First-principles data

Within PBEsol ΔSCF on r2SCAN+rVV10 geometries, an N atom (in C10H24N3W; bonded to 2 C and W) of the adsorbed product of the step O-H* + W(NtBu)2(NMe2)2 → O-W(NtBu)2(NMe2)* + HNMe2 on α-cristobalite SiO2(101) with 4.9 single silanols per nm² (coverage 0.61 per nm²) (remark: not checked against measurements; the product may have lower forms) is found to have a core-level N 1s binding-energy shift (relative to N bonded to 2 C and W in gaseous W(NtBu)2(NMe2)2) of 0.75 eV.